Computed values

formula; space group; theory; remark; average electron effective mass [m_0]
CS2; Pbcn; r²SCAN+D3(BJ); doubtful; 1.38